Calculated properties

| crystal | space group | theory | mean atomic volume [Å³ per atom] |
|---|---|---|---|
| Cd₂ZnSe₃ | I4̄m2, No. 119 | Stillinger-Weber (force field) | 26 |